Computed values

Within GGA-PBEsol, Br$_{Te}$ (6-fold site) in Nb$_{3}$Te$_{4}$ (P6$_{3}$/m) (substituted fraction x = 1/16) is found to have an energy of substitution of 0.23 eV.
Within GGA-PBEsol, P$_{i}$[0] in In$_{2}$AlPAs$_{2}$ (P$\bar{3}$m1) (24 atoms/cell) is found to have a density of states within about 0.4 eV of the Fermi energy of 0.296 states/eV per atom.
Within HSE, In$_{Ge}$ (5-fold site) in Ba$_{2}$MgAu$_{4}$Ge$_{3}$ (C222) (substituted fraction x = 1/9) is found to have a density of states within about 0.4 eV of the Fermi energy of 0.366 states/eV per atom.
Within HSE, Na2InRhSe4 (P2/m) is found to have an effective mass of electrons of 0.30 m_e.
Al3GaGe2O10 (Cm) was studied in r²SCAN, where its density ρ equals 4.690 g/cm³, its average nearest-neighbour interatomic distance equals 1.840 Å, its cell length a equals 9.456 Å, its lattice parameter b equals 3.602 Å, its lattice constant c equals 9.479 Å and its β angle of the conventional unit cell equals 90.56 deg.
Within r²SCAN, the (10$\bar{1}$0) surface plane of Sc$_{4}$IrCu$_{2}$Al (R$\bar{3}$m) (d$_{slab}$ = 6.6 Å) is found to have a density of states within about 0.2 eV of the Fermi energy of 0.664 states/eV per atom.
Pb$_{Al}$ (next to 2 N) in Ga$_{3}$Al$_{2}$N$_{2}$As$_{3}$ (Cm) (substituted fraction x = 1/8) was studied in GGA-PBEsol, where its cell length a equals 19.04 Å, its lattice parameter b equals 3.684 Å, its lattice constant c equals 5.224 Å, its average distance from the impurity site to the 2 nearest atoms equals 2.570 Å and its volume change per atom equals 2.766 %.
Within GGA-PBEsol, Pb$_{In}$ (12-fold site) in LaAuIn$_{5}$ (P4/mmm) (substituted fraction x = 1/20) (remark: doubtful) is found to have an energy of substitution of 0.13 eV.
V substituting for Rh in L12 TaRh3 (Pm-3m) (1 in 24) was studied in HSE, where its density of states within about 0.4 eV of the Fermi energy equals 0.365 states/eV per atom, its spin polarisation of the electronic states near the Fermi level equals 3.53 %, its net μ$_{spin}$ per cell equals 0.901 μB and its highest spin moment of any atom equals 1.494 μB.
Rh substituting for V (site 1 of 3) in Ba5V5O14 (P-3m1) (1 in 5) was studied in r²SCAN, where its cell length a equals 5.768 Å, its lattice constant c equals 12.10 Å, its average distance from the impurity site to the 6 nearest atoms equals 2.036 Å and its volume change per atom equals 0.436 %.
Within r²SCAN, the (11$\bar{2}$0) surface plane of 4H hexagonal silver (d$_{slab}$ = 7.2 Å) (remark: doubtful) is found to have an electron work function of 4.13 eV. Measurements on Ag (fcc, Fm-3m) find a work function of 4.31 eV (thermionic).
Within BEEF-vdW, a neutral Co vacancy in ScCo2In (P4/mmm) (32-atom cell, from the pure elements) (remark: doubtful: it includes the strain energy of another functional's geometry) is found to have a formation energy of 0.62 eV.
The (100) surface plane of ScZr$_{2}$Fe (Pnma) (d$_{slab}$ = 9.4 Å) was studied in HSE, where its density of states within about 0.2 eV of the Fermi energy equals 0.734 states/eV per atom.
Within r²SCAN, Va$_{O}$[0] (site 3 of 7) in BaCrP$_{2}$O$_{7}$ (P$\bar{1}$) (pure-element reservoirs, 44-atom supercell) is found to have a formation energy of 4.35 eV.
Within HISS, a free-standing 2D crystal of GaTe (gallium telluride) (R$\bar{3}$m) (2L) (remark: doubtful: this k-mesh is coarse for a metal) is found to have an ionization energy of 5.55 eV. Experimentally, GaTe (C2/m) has an ionisation energy of 4.95 eV.
The (010) surface plane of Sr$_{3}$Mg$_{2}$Au$_{3}$Sn (Amm2) (d$_{slab}$ = 6.7 Å) was studied in r²SCAN, where its density of states within about 0.2 eV of the Fermi energy equals 0.558 states/eV per atom.